First-principles data

Sn<sub>3</sub>SeTe<sub>2</sub> (space group #164) was studied in r2SCAN, where its atomic volume equals 30.5 Å³ per atom.

BaGe<sub>2</sub> (space group #191) was studied in r2SCAN, where its DOS within ~0.2 eV of E<sub>F</sub> equals 0.480 states/eV per atom, its stiffness matrix element C11 equals 53.74 GPa, its stiffness matrix element C12 equals 54.59 GPa, its stiffness matrix element C13 equals 22.67 GPa, its stiffness matrix element C33 equals 75.32 GPa and its stiffness matrix element C44 equals 32.85 GPa.

Within HSE06, Ba2CaScTi2O9 (space group P-3m1) is found to have a calculated E<sub>g</sub> of 0.00 eV.

Within HSE06, VNi7Ge2 (space group I4/mmm) (at 6 GPa) is found to have a DOS within ~0.2 eV of E<sub>F</sub> of 0.272 states/eV per atom.